compound & symmetry & case & method & volume [Å³/atom] \\
\hline
Y3Ti3Al2C2 & P4mm & +3% biaxial strain in the (100) plane & PET-MAD-S 1.6 (machine-learned potential) & 19.7 \\
hexagonal GeSb$_{4}$Te$_{7}$ & - & -0.8% biaxial strain in the (0001) plane & rVV10 & 32.9 \\
trigonal CoAg & P-3m1 & - & EAM (force field) & 14.3 \\
monoclinic CoPt$_{3}$Ni$_{2}$ & C2/m & - & SevenNet-l3i5 (machine-learned potential) & 13.6 \\